DFT results

Ge5Se4Te (C2/m); r²SCAN; mean Bader basin volume (Ge) 18.6 Å³; mean Bader basin volume (Te) 31.3 Å³; mean Bader basin volume (Se) 26.8 Å³
CaMg6Zn2 intermetallic (P4/mmm); r²SCAN; interband ε2 (0.5 eV) 73; interband ε2 (0.75 eV) 50; interband ε2 (1 eV) 35; interband ε2 (1.25 eV) 27; interband ε2 (1.5 eV) 25; interband ε2 (2 eV) 15
lithium indium plutonium chloride (LiInPu2Cl8) (P2/m); HSE; calculated least direct gap 2.53 eV
RbK2Ag3P2 (R-3m); r2SCAN+rVV10 shifted to the HSE06 gap; refractive index at long wavelengths 2.71; electronic permittivity 7.32; refractive index at 589 nm 3.35; birefringence at long wavelengths 0.167; birefringence at 589 nm 0.563; onset of direct absorption at 1 per μm 1.72 eV
Ca3Pd2Pt intermetallic (Cmmm); r²SCAN; elastic constant (C11) 104 GPa; elastic constant (C12) 41.4 GPa; elastic constant (C13) 56.4 GPa; elastic constant (C22) 103 GPa; elastic constant (C23) 56.2 GPa; elastic constant (C33) 86.2 GPa
Y3MgIn2 (P4/mmm); r²SCAN; unscreened plasma energy of free electrons 2.87 eV; least unscreened plasma energy over polarisations 2.04 eV; lowest plasmon 12.24 eV; plasmonic quality −ε1/ε2 at 633 nm 0.22; sunlight absorbed by an opaque piece 42 %; daylight through a 10 nm film 22 %
tantalum iron phosphide (TaFeP) (Pnma); r²SCAN; absorption of a small sphere in water (400 to 700 nm) 10 μm²/μm³; absorption of a small sphere in water (700 to 1350 nm) 2.7 μm²/μm³
potassium bismuth plutonium sulfide (K3Bi2PuS6) (C2/m); r2SCAN+rVV10; magnetic moment 0.0 μB per atom